Calculated properties

crystal, symmetry, system, functional, remark, result
NbPt3S4Se4, P-6m2, -, r2SCAN+D3(BJ), -, formation energy per atom -0.2 eV atom⁻¹
TaSe2, "P4_2/mnm, #136", -, TASK, -, electronic density of states near the Fermi level (within about 0.2 eV) 0.456 states/eV per atom
orthorhombic NbKO3, -, shear strain of +3% between the [001] and [100] directions, r2SCAN-L, doubtful, orientationally averaged effective hole mass (harmonic average) 1.706 mₑ
PdPt2La3Mg3, "P-62m, #189", "(0001) biaxial strain, ε = -1%", DFT (r2SCAN), -, (0001) out-of-plane strain 1.155 %